Computed values

| crystal | functional | Ti-O distance in the transition state (breaking bond) [Å] | magnitude of the transition state's imaginary frequency (rigid slab) [cm-1] | net Bader charge on the adsorbate in the transition state [e] | zero-point correction to the forward barrier [eV] |
|---|---|---|---|---|---|
| CH3CH(CH3)OH ligand detachment from Ti(CH3CH(CH3)OH)(NH)* to give Ti(NH)* and CH3CH(CH3)OH* on the N/Ti termination of TiN(100) | rev-vdW-DF2 | 3.82 | 49 | -0.01 | -0.02 |